{"compound": "C_N in the TiN(001)/m-HfO2(010)/TiN(001) stack", "system": "electrode surface layer at interface 1, local coordination 5×Ti, areal concentration 9.4×10¹³ cm⁻²", "method": "r²SCAN", "remark": "one site in one model", "distance from the C atom to its nearest bonded neighbour, Ti [Å]": 2.04, "q_B(C), the net Bader charge [e]": -1.79}
{"compound": "C-substituted O site in an a-HfO2 layer stack contacted by Ti3AlC(001) electrodes", "system": "in the interfacial atomic layer of the electrode at interface 1, 1 Al and 2 Hf nearest neighbours, areal density 7.2×10¹³ cm⁻²", "method": "r²SCAN", "remark": "one site in one model; the defect moves or rebonds away from this site", "distance from the C atom to its nearest bonded neighbour, Ti [Å]": 2.07, "q_B(C), the net Bader charge [e]": -2.58}